Calculated properties

## Y2AuPd3 (P4mm)
HSE12 results
lowest optical phonon frequency at Γ (imaginary shown as negative): 54.25 1/cm

## CaRu2BGe2 (P4/mmm)
PBEsol results
lowest optical phonon frequency at Γ (imaginary shown as negative): 32.05 1/cm

## CuNi5Al2 (I4/mmm)
PBEsol results
lowest optical phonon frequency at Γ (imaginary shown as negative): 123.7 1/cm

## Pd12In2AlGa (I4/mmm)
SevenNet-l3i5 (machine-learned potential) results
lowest optical phonon frequency at Γ (imaginary shown as negative): 31.12 1/cm